Calculated properties

PBEsol + a wind-force scattering model gives the jump of one matrix aluminum atom into an adjacent vacant aluminum site in Al4 Ca1 (I4/mmm, tetragonal) (migration path within the Al 4e sublattice, length 2.55 Å, fractional vector [0, 0, 0.23]) (remark: the same calculation in r2SCAN missed its lab check; the scattering model may not suit this case) a wind effective charge–resistivity product K for current along the hop direction (negative if the atom is pushed with the electrons) of -174 μΩ cm.